Computed values

r2SCAN predicts that Ni14RuGa (Amm2) has a Ni 3d partial density of states at the Fermi level per eV per Ni atom of 1.11, a Ru 4d partial density of states at the Fermi level per eV per Ru atom of 1.12, a Ga 4s partial density of states at the Fermi level per eV per Ga atom of 0.11 and a Ga 4p partial density of states at the Fermi level per eV per Ga atom of 0.19.

r2SCAN gives MgZr4Pd5 (P4/mmm) an optical absorption per unit volume of a small spherical particle in water between 400 and 700 nm of 28 μm²/μm³ and an optical absorption per unit volume of a small spherical particle in water between 700 and 1350 nm of 4.1 μm²/μm³.